Calculated properties

the Si adatom on Ru(10-11) (most favorable site, 1.5 Si atoms nm⁻²) was studied in RPBE on rescaled rev-vdW-DF2 geometries (remark: the same calculation in rev-vdW-DF2 missed its lab check on pure metals), where its Si adsorption energy relative to bulk Si, negative when exothermic equals -1.71 eV.
Within PBEsol ΔSCF on HSE06 geometries, an O atom (bonded to 1 Ga at 1.85 Å, 1 Zn at 2.01 Å and 1 In at 2.13 Å; 3.1 Å from the defect's centre; 4.5 Å into the amorphous InGaZnO4 from the interface) at an O vacancy with added F (charge +1; 1.9 Å into the amorphous InGaZnO4 from the interface) in a stack of a-SiO2/a-InGaZnO4 stack (model 2) (remark: atoms' shifts narrowly missed their lab check; one small model of the interface) is found to have an E_B − ⟨E_B⟩ for O 1s (average taken inside the amorphous InGaZnO4 without the defect) of 0.09 eV, an O 1s core-level shift in the initial-state approximation, relative to the average for atoms inside the amorphous InGaZnO4 in the absence of the defect of 0.20 eV and a screening contribution to the O 1s binding-energy shift with respect to the average inside the a-InGaZnO4 without the defect of -0.11 eV.
the gas-phase addition CrO2Cl2 + N2H4 → CrO(NH2NH)(OH)Cl2 was studied in PW6B95-D3(BJ) on a saddle from the learned potential OrbMol-v2 (remark: not checked against measurements; DFT didn't confirm this saddle), where its electronic energy of the singlet transition state relative to the separated reactants equals 37.6 kJ mol⁻¹.
A surface Si atom (bonded to 2 Si and Ge, and to O of the adsorbate; 3.4 Å below the adsorbate-free surface's top heavy atom) beside adsorbed atomic O on Si0.5Ge0.5(100)-(2×1):Cl with one Cl per dimer atom (adsorbed at a surface density of 0.82 × 10¹⁴ per cm²) was studied in r2SCAN on r2SCAN+rVV10 geometries (remark: one random arrangement of the alloy; a bond of the surface opens), where its Bader charge on Si in the ground state equals 1.01 e and its q_Bader(Si) with the core hole (hole charge included) equals -0.05 e.
Within HSE06 ΔSCF on r2SCAN geometries, the Ir_C defect in diamond (C) (charge +1, atom: C with 4 C at 1.51 to 1.56 Å and 1 Ir at 2.59 Å, 2.6 Å from the defect) (remark: such values missed their lab check; one k-point can split like atoms by about 0.3 eV) is found to have a C 1s core-level shift (CLS) referenced to the ideal bulk crystal of 0.86 eV.
The Sc_Al defect in α-Al2O3 (N↑ − N↓ equivalent to 0 μB at q = 0 and 1 μB at q = -1) was studied in r²SCAN (remark: such values missed their lab check), where its ΔE_rel at q = 0, initial geometry q = -1 equals 1.09 eV, its S (q = 0, from the q = -1 geometry) equals 14, its energy of the effective phonon mode at charge 0, 1D configuration coordinate for the 0/-1 transition equals 70 meV, its energy of the effective phonon mode at charge -1, 1D configuration coordinate for the 0/-1 transition equals 66 meV and its free-to-bound emission linewidth at 0 K (hole capture in charge state -1) equals 0.72 eV.
the Ir(111) surface step CH3OH(a) → CH2OH(a) + H(a) (1.9 MeCp/nm² preadsorbed) (lateral cell area: 1.61 nm²) was studied in r2SCAN+rVV10//rev-vdW-DF2 (remark: the same calculation in rev-vdW-DF2 missed its lab check on clean surfaces' barriers), where its E_TS − E_IS, with the adsorbed reactant as initial state equals 0.68 eV and its activation energy of the reverse reaction from the separately adsorbed products equals 0.97 eV.
An O atom (bonded to 2 Si at 1.59 to 1.72 Å with an angle of 133°; 2.3 Å from the defect's centre; 1.2 Å into the amorphous SiO2 from the interface) at interstitial H (charge -1; 0.1 Å into the Si0.75Ge0.25 from the interface) in a stack of SiO2 on Si0.75Ge0.25(110) strained to Si was studied in r2SCAN ΔSCF on HSE06 geometries (remark: atoms' shifts narrowly missed their lab check; one small model of the interface), where its O 1s core-level shift (CLS) referenced to the same atom in the defect-free cell equals -1.26 eV.
Within HSE, a near-interface Ga vacancy, Al2O3 on As-terminated (001) In0.5Ga0.5As (2.4 Å toward the In0.5Ga0.5As interior from interface 2, at the lower, As-terminated (001) face of In0.5Ga0.5As against Al2O3, 4 As neighbour shell) (remark: one site in one model; shallow levels aren't counted; the defect moves or rebonds away from this site) is found to have a stable charge state q for E_F anywhere in the In0.5Ga0.5As band gap of 1 e.
Within r2SCAN+rVV10, the short-circuited TiN(111)/Pca2_1-Hf0.5Zr0.5O2(001)/TiN(111) heterostructure with each electrode terminated by its Ti plane (8 cation planes thick, ordered alloy, rock-salt TiN strained to fit the film, single domain, polarization counted from cubic fluorite, with Ge in place of all the outermost cations at its top interface, polarized toward the top interface) (remark: not checked against measurements; an interface reacted) is found to have a normalized out-of-plane polarization P/P_bulk in the middle of the film of 111 %.
The etch step (*P)2(*PH)GaBr → the surface without it + GaBr(g) (GaBr leaving; once the site has reacted with 1 HBr) on GaP (110) surface, no adsorbates (A = 1.25 nm² per surface cell) was studied in RPBE//r2SCAN+rVV10 (remark: not checked against measurements; a spin crossing wasn't calculated; a structure isn't fully relaxed; it's only for a move to another site; its electronic state is in doubt; the saddle may be that of another motion), where its E_act equals 2.59 eV and its reverse barrier from the adsorbed products equals 1.26 eV.
Si on Hf's site next to Ti on Hf's site in HfO2 in Pca21 (charge 0, C1 symmetry) was studied in PBEsol at r2SCAN's lattice, where its mean Si–O distance (defect Si to 3 O neighbours) equals 1.756 angstrom.